{"compound": "intermetallic ZrAuAl", "space_group": "P6₃/mmc, #194", "system": "ε_[112̄0] = +3%, uniaxial", "method": "GGA-PBEsol", "density of states within about 0.2 eV of the Fermi energy [states/eV per atom]": 0.799, "total energy per atom referenced to zero strain [meV per atom]": 8.496, "uniaxial stress (+ tensile, − compressive) [GPa]": 5.269}
{"compound": "ordered Mg₀.₇₅Cd₀.₂₅O", "space_group": "P4/mmm, #123", "method": "r²SCAN", "remark": "without LO-TO splitting", "ω_max(Γ) [cm^-1]": 629}
{"compound": "BeAl₂Te₃Se", "space_group": "P1, #1", "system": "ε_[100] = +1.5%, uniaxial", "method": "r²SCAN", "longest Te–X distance (X = first-shell neighbor) [Å]": 2.649, "average strain perpendicular to the loading direction [%]": -0.461}
{"compound": "LiYAuGa", "space_group": "F-43m", "method": "GGA-PBEsol", "directional harmonic mean hole mass ⟨1/mh*⟩⁻¹ [m_0]": 0.290, "Voigt–Reuss–Hill shear modulus [GPa]": 39.17, "Young's modulus (Voigt–Reuss–Hill average) [GPa]": 102.3, "elastic stiffness constant C11 [GPa]": 121.3, "elastic stiffness constant C12 [GPa]": 71.28}
{"compound": "Li5PS", "space_group": "P4/mmm", "system": "+1.6% uniaxial strain along [001]", "method": "r²SCAN+D3(BJ)-ATM", "lowest Γ-point phonon frequency excluding acoustic modes (imaginary reported as negative) [cm^-1]": 175.2, "average electronic part of the relative permittivity": 5.189, "directionally averaged long-wavelength refractive index": 2.278, "extraordinary minus ordinary refractive index": -0.007}
{"compound": "Mg4HfGe3O12", "space_group": "P-1", "method": "GGA-PBEsol", "density [g/cm3]": 5.823, "mean nearest-neighbor separation [Å]": 1.930, "lattice constant a [Å]": 5.043, "b-axis lattice constant [Å]": 5.236, "c-axis length [Å]": 7.409, "average nearest-neighbor distance at the 8-coordinate Mg site [Å]": 2.311}
{"compound": "indium arsenate", "space_group": "I4₁/amd, #141", "method": "SevenNet-0 (machine-learned potential)", "remark": "without LO-TO splitting", "ω_max(Γ) [cm^-1]": 844}
{"compound": "Li₂Sr₂PAs", "space_group": "P6̄m2, #187", "method": "GGA-PBEsol", "formation enthalpy [eV per atom]": -1.02}